DFT results

[PBEsol] tetragonal HfTaNbN3 (hafnium tantalum niobium nitride) (I4mm): D_calc = 12.66 g cm⁻³, mean nearest-neighbor separation = 2.171 Å, a = 3.122 Å, c-axis lattice parameter = 13.31 Å, mean bond length between the N site and its 6 nearest neighbours = 2.213 Å
[MACE-MPA-0 (machine-learned potential)] Pd5Ge2Si3 (C2/m) (remark: without LO-TO splitting): maximum zone-center phonon frequency (no LO-TO splitting) = 352 cm⁻¹
[MACE-MPA-0+D3(BJ) (machine-learned potential)] GaLuO3 (R3c): ΔEf = -3.0 eV/atom
[r2SCAN] enargite-type copper(I) tetrathiophosphate: computed lowest direct bandgap = 1.451 eV
[LDA] tetragonal ordered Ba0.5Sr0.5NbO3 (P4/mmm): ΔEf = -3.5 eV/atom
[PBE] LiAg2 (P2/m), +1.5% uniaxial strain along [010]: DOS within ~0.2 eV of EF = 0.256 states/eV per atom
[LDA] monoclinic ordered PtS0.5Se1.5 (Pm), Pm order with 33% unlike pairs: cell volume per atom = 19 A^3/atom
[Tersoff (force field)] trigonal ordered Ge0.625Si0.375 (P3m1), -1.2% biaxial strain in the (0001) plane: cell volume per atom = 21 A^3/atom
[PBEsol] tetragonal TaTiC2 (tantalum titanium carbide) (P4/mmm): ΔEf = -0.9 eV/atom
[PBEsol] tetragonal Ir-Al compound IrAl2 (P4/mmm): bulk modulus B = 156 GPa
[r2SCAN] cubic Cu-Ni-Sn compound Cu2NiSn (F-43m): DOS within ~0.2 eV of EF = 0.355 states/eV per atom, average electron speed at the Fermi level = 9.093 10⁵ m/s
[BLYP] tetragonal ordered W0.5Mo0.5O3 (P4mm), -0.8% uniaxial strain along [100]: E_strain = 0.595 meV per atom, stress along the uniaxial loading direction (positive for tension) = -1.575 GPa
[PBEsol+D3] trigonal ordered In0.5Ga0.5S0.25Se0.75 (P3m1): electron effective mass = 0.09 m₀
[rev-vdW-DF2] orthorhombic ordered W0.25Mo0.75Te2 (Pmm2), +1.6% biaxial strain in the (010) plane: cell volume per atom = 26 A^3/atom
[PBE+D3(BJ)] orthorhombic GeSi3C3Sn (Pmm2), +1.5% uniaxial strain along [100]: computed energy gap = 0.0 eV
[EAM (force field)] tetragonal Fe-Co-Pt-Au compound Fe2Co2PtAu3 (P4mm): lowest optical phonon frequency at Γ (imaginary shown as negative) = 81.19 cm⁻¹
[r2SCAN] Ge3ZrO8 (Cmmm): D_calc = 6.106 g cm⁻³, mean nearest-neighbor separation = 1.961 Å, a = 7.924 Å, unit cell dimension b = 9.902 Å, c-axis lattice parameter = 3.030 Å, mean bond length between the Ge site and its 8 nearest neighbours = 2.127 Å
[optB88-vdW] scheelite SrWO4 (I41/a), +2.4% uniaxial strain along [001]: electron effective mass = 2.93 m₀
[PBE0@PBE] triclinic ordered Si0.5Ge1.5N2O (P1), -0.8% uniaxial strain along [010]: computed lowest direct bandgap = 5.399 eV
[PBEsol] Cd6Se5Te (Cm): electron effective mass = 0.05 m₀
[PBEsol] cubic BaFe4Sb12 (barium iron antimonide) (Im-3): DOS within ~0.4 eV of EF = 0.529 states/eV per atom, spin polarization around the Fermi energy = -54.63 %, largest local spin magnetic moment μ_spin = 0.505 Bohr magnetons
[MACE-MPA-0 (machine-learned potential)] orthorhombic TiWO5 (titanium tungsten oxide) (Amm2), +1.5% biaxial strain in the (100) plane: E_strain = 7.653 meV per atom, average in-plane normal stress (+ tensile, − compressive) = 5.792 GPa
[PET-OMat-S (machine-learned potential)] InAlN2 (P3m1), +4.5% biaxial strain in the (0001) plane: cell volume per atom = 14 A^3/atom
[vdW-DF-C09] ZrTiBr3Cl3 (P31m), +1% biaxial strain in the (0001) plane: DOS within ~0.2 eV of EF = 0.496 states/eV per atom, spin polarization around the Fermi energy = 77.79 %, largest local spin magnetic moment μ_spin = 0.341 Bohr magnetons, E_strain = 0.770 meV per atom, average in-plane normal stress (+ tensile, − compressive) = 0.455 GPa